{"formula": "AgPdBr5", "sg": "P-1", "xc": "r2SCAN+rVV10", "ΔHf [eV atom⁻¹]": -0.33}